Formula & Symmetry & System & Method & Remark & Result \\
\hline
Ga2Al2P3Sb & C2 & at 1.5 GPa & HSE06 hybrid DFT & - & theoretical electronic band gap 1.71 eV \\
W2HfSi2C5 & P3m1 & in the unit cell of W2TiSi2C5 & DFT (PBEsol) & without LO-TO splitting & highest Γ-point phonon frequency 881 cm⁻¹ \\
Fe2Co3Ni & C2/m & - & PET-OMat-S (machine-learned potential) & - & V/N 11.1 Å³ per atom \\
ZrTiGe2O8 & I-4 & - & r2SCAN meta-GGA & doubtful: two programs disagree under PBEsol & Δn (n_e − n_o) -0.092 \\
In2AlAs2P & Cm & - & DFT (PBEsol) & - & incompressibility 65 GPa \\
Ba6ZrTe3Se5 & Fmm2 & - & DFT (PBEsol) & - & ε_s 14.9 \\
BeScAlSe4 & I-4 & - & r2SCAN meta-GGA & - & theoretical minimum direct energy gap 2.535 eV \\
Lu2Sc2S4Br3Cl & Fmm2 & - & rVV10 & - & hole eff. mass (directional harmonic avg.) 0.603 m0; G_Hill 19.81 GPa; VRH Young's modulus 48.63 GPa; max. Γ phonon freq. (computed cell) 343.7 cm⁻¹; ΔH_mix relative to LuScS2Br2 (Pmm2) and LuScS2Cl2 (Pmm2) 3.016 meV per atom; Voigt-Reuss-Hill Poisson ratio ν_VRH 0.228 \\
ZrFe4Pd & F-43m & - & r2SCAN+SOC & - & net spin moment 1.59 μB per atom \\
TaMoW8 & P-1 & - & BEEF-vdW & - & V/N 16.3 Å³ per atom \\
BaAg2SiSe2S2 & Fmm2 & - & HSE06 hybrid DFT & - & max. Γ phonon freq. (computed cell) 525.9 cm⁻¹ \\
chalcopyrite CuBS2 & - & +1% (110) biaxial strain & r2SCAN meta-GGA & - & lowest optical-branch frequency at the BZ center (negative for an imaginary mode) 101.5 cm⁻¹; mean high-frequency relative permittivity 7.769; polarization-averaged long-wavelength refractive index 2.787 \\
TaNbCu3Al3 & P4mm & +1.5% (001) biaxial strain & rev-vdW-DF2 & - & theoretical electronic band gap 0.00 eV \\
AgHg2InSe4 & I-42m & -1% biaxial strain in the (001) plane & SCAN+rVV10 & - & theoretical electronic band gap 0.00 eV \\
Ga3Al2P3Sb2 & Imm2 & -3% (001) biaxial strain, out-of-plane dimension fixed & PET-OMat-S (machine-learned potential) & - & elastic strain energy 20.31 meV per atom; average in-plane stress (σ_xx + σ_yy)/2 (tensile > 0) -4.822 GPa \\
Al3P2Sb & P3m1 & [11-20] axis strained uniaxially by -1.6% & DFT (PBEsol) & - & elastic strain energy 2.002 meV per atom; σ (uniaxial, tension positive) -1.702 GPa \\